DFT results

formula & case & functional & remark & segregation energy relative to the equivalent site in bulk Al3Sc (negative if bound), most stable site [eV] \\
\hline
Cu substituting for Sc at the Σ5 (210)[001] symmetric tilt grain boundary in L12 Al3Sc & 0.89 solute atoms per nm² & PBEsol & not checked against measurements & -1.12 \\